DFT results

Q: What does transition-state theory on r²SCAN+rVV10 give for the reaction BuSH → SBu* + H* (by S-H scission; BuSH = butanethiol) on HfO2(-111) (monoclinic, hydroxylated, terminal OH 2.3/nm², bridging OH 2.3/nm²) (at a gas pressure of 10 Pa, in a 1.31 nm² simulation cell) (remark: this method missed its lab check on sticking probabilities; the product can fall back, so it assumes a further step that takes 1 s; with estimated vibrations)?
A: The log10 of the net rate per site in s⁻¹, ignoring competing reactions (150 °C) is -0.7, the log10 of the net rate per site in s⁻¹, ignoring competing reactions (250 °C) is -2.9, the log10 of the net rate per site in s⁻¹, ignoring competing reactions (350 °C) is -4.8 and the log10 of the net rate per site in s⁻¹, ignoring competing reactions (450 °C) is -6.0.

Task: estimate the transition-state theory on optB88-vdW//r²SCAN+rVV10 result for the reaction Ru(PhEt)(Et-chd) → Ru(PhEt)* + Et-chd (with further changes of bonds; Ru(PhEt)(Et-chd) = (1-ethyl-1,4-cyclohexadiene)(ethylbenzene)ruthenium) on hydroxylated SiO2(101) in the α-cristobalite phase with 4.9 single (Q³) silanol sites per nm² (at a gas pressure of 10 Pa, in a 1.63 nm² simulation cell) (remark: r2SCAN+rVV10 missed its lab check on sticking probabilities; a lower path may exist; other bonds change too; the saddle covers only part of the step; the saddle may be that of another motion; with estimated vibrations).
Answer: log10 of the net rate per site in s⁻¹, ignoring competing reactions (150 °C) -9.8, log10 of the net rate per site in s⁻¹, ignoring competing reactions (250 °C) -8.3, log10 of the net rate per site in s⁻¹, ignoring competing reactions (350 °C) -7.3 and log10 of the net rate per site in s⁻¹, ignoring competing reactions (450 °C) -6.6

Q: What does transition-state theory on optB88-vdW//r²SCAN+rVV10 give for the reaction [C2H3O2]* + Ru(PhEt)(Et-chd) → [C2H3O2]Ru(PhEt)* + Et-chd (Ru(PhEt)(Et-chd) = (1-ethyl-1,4-cyclohexadiene)(ethylbenzene)ruthenium) at a full inhibitor layer of acetic acid (bound by AcOH → C2H3O2* + ½ H2; 6.7 per nm²) on bare Cu(111) slab (at a gas pressure of 10 Pa, in a 1.48 nm² simulation cell) (remark: not checked against measurements; from a constrained structure, not a true saddle; the true top may be higher; with estimated vibrations)?
A: The log10 of the net rate per site in s⁻¹, ignoring competing reactions (150 °C) is -13.2, the log10 of the net rate per site in s⁻¹, ignoring competing reactions (250 °C) is -10.6 and the log10 of the net rate per site in s⁻¹, ignoring competing reactions (350 °C) is -8.8.

Q: What does transition-state theory on optB88-vdW//r²SCAN+rVV10 give for the reaction Hf(NMe2)4 → C8H23HfN4* + H* (by C-H scission; Hf(NMe2)4 = tetrakis(dimethylamido)hafnium) at a full inhibitor layer of benzenethiol (bound by PhSH → C6H5S* + ½ H2; 1.9 per nm²), less one molecule per cell, on bare Ru(0001) (1.57 nm² cell, gas at 10 Pa) (remark: not checked against measurements; assumes that the H is carried off; with estimated vibrations)?
A: The log10 of the net rate per site in s⁻¹, ignoring competing reactions (150 °C) is 4.1, the log10 of the net rate per site in s⁻¹, ignoring competing reactions (250 °C) is 4.1 and the log10 of the net rate per site in s⁻¹, ignoring competing reactions (350 °C) is 4.0.

Task: estimate the transition-state theory on rev-vdW-DF2//r²SCAN+rVV10 result for the reaction Mo(CO)6 → Mo(CO)5* + CO* at a full inhibitor layer of methanesulfonic acid (bound by MeSO3H → CH3SO3* + ½ H2; 5.6 per nm²) on clean TiN(100) surface (at a gas pressure of 10 Pa, in a 1.78 nm² simulation cell) (remark: not checked against measurements; from a constrained structure, not a true saddle; its electronic state is in doubt; the final products' energy is unknown; with estimated vibrations).
Answer: log10 of the net rate per site in s⁻¹, ignoring competing reactions (150 °C) -85.2, log10 of the net rate per site in s⁻¹, ignoring competing reactions (250 °C) -69.3 and log10 of the net rate per site in s⁻¹, ignoring competing reactions (350 °C) -58.4

Task: estimate the transition-state theory on rev-vdW-DF2//r²SCAN+rVV10 result for the reaction MoO2(acac)2 → C10H13MoO6* + H* (by C-H scission; MoO2(acac)2 = bis(acetylacetonato)dioxomolybdenum) at a full inhibitor layer of butanethiol (bound by BuSH → C4H9S* + ½ H2; 6.1 per nm²), less one molecule per cell, on bare W(110) slab (at a gas pressure of 10 Pa, in a 1.48 nm² simulation cell) (remark: not checked against measurements; an unconfirmed saddle; assumes that the H is carried off; the reference layer relaxed to a lower form; with estimated vibrations).
Answer: log10 of the net rate per site in s⁻¹, ignoring competing reactions (150 °C) -13.1, log10 of the net rate per site in s⁻¹, ignoring competing reactions (250 °C) -11.7 and log10 of the net rate per site in s⁻¹, ignoring competing reactions (350 °C) -10.8